{"formula": "an isolated pair of neutral Ne and Sr atoms", "case": "lowest electronic state found, relative to the separate atoms", "xc": "scalar-relativistic r2SCAN", "remark": "not checked against measurements", "interaction energy at a separation of 0.5 Å [eV]": 802.3, "interaction energy at a separation of 0.6 Å [eV]": 468.4, "interaction energy at a separation of 0.7 Å [eV]": 274.7, "interaction energy at a separation of 0.8 Å [eV]": 165.4, "interaction energy at a separation of 0.9 Å [eV]": 104.5, "interaction energy at a separation of 1 Å [eV]": 68.87}
{"formula": "Si(100)-(2×1), with one F on each dimer atom", "case": "etch step (*Si)2SiF2 + HCl(g) → (*Si)SiClF2 + *SiH (HCl breaking the Si-Si back bond; once the site has reacted with 1 F2), 1.18 nm² cell", "xc": "transition-state theory on r2SCAN+rVV10", "remark": "this method missed its lab check on barriers", "log₁₀[r(1 Torr, 25 °C)/s⁻¹] for reaction from the gas phase (r per free site)": -20.8, "log₁₀[r(1 Torr, 250 °C)/s⁻¹] for reaction from the gas phase (r per free site)": -10.6, "log₁₀[r(1 Torr, 600 °C)/s⁻¹] for reaction from the gas phase (r per free site)": -5.0, "log10(k/s⁻¹) for barrier crossing from the adsorbed state at 25 °C": -14.8, "log10(k/s⁻¹) for barrier crossing from the adsorbed state at 250 °C": -3.4}
{"formula": "fluorine–potassium neutral-atom pair in isolation", "case": "lowest-energy state found, classical scattering from the repulsive branch, as a function of c.m. collision energy", "xc": "scalar-relativistic LDA", "remark": "not checked against measurements", "momentum-transfer cross section at 100 eV [Å²]": 2.18, "momentum-transfer cross section at 300 eV [Å²]": 1.27, "momentum-transfer cross section at 1000 eV [Å²]": 0.590, "momentum-transfer cross section at 3000 eV [Å²]": 0.235}
{"formula": "the reaction Al(EtCp)(CH3)* → Al(EtCp)* + CH3* on Al/Ni-terminated NiAl(110)", "xc": "harmonic transition-state theory on r2SCAN+rVV10//rev-vdW-DF2", "remark": "the same calculation in rev-vdW-DF2 missed its lab check on barriers", "log10(k1/s⁻¹), forward step, T = 200 °C": 9.1, "log10(k1/s⁻¹), forward step, T = 300 °C": 9.6, "log10(k1/s⁻¹), forward step, T = 400 °C": 9.9, "lg(k_rev/s⁻¹) at 300 °C, site-normalised, unit coverages": 7.6}
{"formula": "Nb", "sg": "Im-3m", "case": "free-standing 1.83 nm thick (100) film, 11 atomic layers, 300 K, current along [001]", "xc": "r2SCAN", "remark": "not checked against measurements", "ballistic electrical conductance per unit width with a rigid -0.2 eV shift of the Fermi level [G₀/nm]": 35.1, "ballistic electrical conductance per unit width with a rigid -0.1 eV shift of the Fermi level [G₀/nm]": 32.6, "ballistic electrical conductance per unit width with a rigid +0.1 eV shift of the Fermi level [G₀/nm]": 25.1, "ballistic electrical conductance per unit width with a rigid +0.2 eV shift of the Fermi level [G₀/nm]": 21.9}
{"formula": "β-phase Si₃N₄(0001) with mixed surface termination, 6.0 NH₂ plus 6.0 NH per nm²", "case": "etch step (*N)2(*NH)SiF + H2O(g) + H2O(g) → (*N)2SiF(OH)···*NH2 + H2O(g) (H2O adding across the Si-N back bond (to *NH), with a second H2O as the proton's relay), 1.50 nm² surface cell", "xc": "ωB97M-V//r2SCAN+rVV10", "remark": "not checked against measurements", "combined adsorption energy of the two reactant molecules before reaction (negative = exothermic) [eV]": -0.90, "reaction energy from the separated reactants to the separated products [eV]": 0.64, "reaction energy from the separated reactants to the adsorbed products, before desorption [eV]": 0.27, "desorption energy (E_des) of the gas-phase product [eV]": 0.37}
{"formula": "gaseous MnBr2⁻", "case": "quintet, anion of: manganese dibromide", "xc": "ωB97X-D3(BJ)", "q_Hirshfeld(Mn) [e]": -0.12, "charge on each bromine atom by Hirshfeld partitioning [e]": -0.44, "Hirshfeld spin population on the Mn atom": 3.91, "Hirshfeld spin population on each Br atom": 0.05}
{"formula": "vertical heterostructure of one BN monolayer on one polar α-In₂Se₃-type Al₂Se₃ monolayer", "case": "√7×√7 on √3×√3 cells, rotated by 11°, the polar layer strained to fit", "xc": "r2SCAN+rVV10", "remark": "not checked against measurements", "biaxial strain of the α-In2Se3-type Al2Se3 layer [%]": 1.8, "magnitude of the electrostatic potential step across a lone α-In2Se3-type Al2Se3 layer on this lattice [V]": 1.890, "biaxial lattice strain on BN [%]": 0.00}
{"formula": "wurtzite AlN doped with 8.33% B on the cation sites", "case": "(0001) film, +1% epitaxial strain, one Al₄₄B₄N₄₈ SQS supercell", "xc": "r2SCAN", "remark": "not checked against measurements", "open-circuit longitudinal sound velocity along the c axis [km/s]": 11.04}
{"formula": "alpha-quartz SiO2", "sg": "P3221", "case": "Ge on Si's site next to interstitial H, charge -1, C1 symmetry, local vibrational mode: the 2nd highest of 2, a bend or wag of H across its bond to O, in a phonon gap", "xc": "HSE06 at r2SCAN's lattice", "remark": "its lab check passed, but had no case like this; the structure may be metastable in r2SCAN", "mode frequency (harmonic) [cm⁻¹]": 973}
{"formula": "O vacancy in the vicinity of the a-In₃GaZn₂O₈/a-Al₂O₃ interface", "case": "5.2 Å into the amorphous Al2O3 from interface 1, total charge +2, reaction: H in the O vacancy + H on a nearby anion → the vacancy + H2", "xc": "r2SCAN", "remark": "one path at one site in one model; may include a change elsewhere in the stack; not checked against measurements", "activation barrier in the forward direction [eV]": 2.44, "backward barrier [eV]": 1.13, "energy of the final state relative to the initial state [eV]": 1.31}
{"formula": "free-standing (111) slab of nonpolar orthorhombic (Pbcn) Hf₀.₅Zr₀.₅O₂ with 5 cation layers", "case": "indices in the a, b, c = 4.9, 5.7, 5.2 Å setting, Hf/Zr alternating plane by plane, adsorbate-free", "xc": "r2SCAN+rVV10", "remark": "not checked against measurements; it may have no barrier to the lower form; only metastable", "tensile (+) or compressive (−) surface stress along the cell's 7.18 Å axis [N/m]": 1.79, "tension-positive surface stress at right angles to the cell's 7.18 Å side [N/m]": 1.65, "absolute value of the shear surface stress τxy with x parallel to the 7.18 Å lattice vector [N/m]": 0.54}
{"formula": "breakup of surface-bound COH into adsorbed OH and a C adatom on the Si-terminated (011) face of PtSi (unit cell edges b < a < c)", "xc": "harmonic transition-state theory on RPBE//rev-vdW-DF2", "lg(k_rev/s⁻¹) at 300 °C, site-normalised, unit coverages": -7.4}
{"formula": "the aqueous cleavage of the Ti-O bond of Ti(OH)2F-OTi(OH)3 (a cluster model of TiO2) by HCl", "case": "3 further explicit waters, etchant at 1 mol/L, its parts already together, a path on which the metal first binds the new group", "xc": "r2SCAN-D4/SMD//B3LYP-D4", "remark": "this method missed its lab check; the change with temperature is unreliable; the metal has fewer neighbors than in many solids, so may react far more easily than its film; the metal may hold too few waters; ωB97M-V's barriers on metals are below measured ones; forms with a further bridge, which can be much lower, were left out", "log10 of the per-bond transition state theory rate in s⁻¹ at 80 °C with 1 M preformed etchant complex": 7.6}
{"formula": "pseudomorphic Pt on Pd(111)", "case": "1 monolayer", "xc": "r2SCAN+rVV10", "remark": "the slab's magnetism may be an artefact", "work function, φ [eV]": 5.80, "min. distance, first deposited layer to substrate palladium atoms [angstrom]": 2.78, "Bader partial charge per atom in the first layer [e]": -0.10, "unsigned Hirshfeld spin moment per atom in the outermost layer [μB]": 0.33, "εd − EF (top layer) [eV]": -2.30}
{"formula": "gaseous Si(SiH3)Cl2", "case": "name: dichloro(silyl)silicon", "xc": "r2SCAN-D4//ωB97X-D3(BJ)", "remark": "not checked against measurements", "ionization energy without geometry relaxation [eV]": 8.29, "vertical electron affinity [eV]": 1.47, "adiabatic EA [eV]": 2.28, "vertical detachment energy of the anion [eV]": 2.87}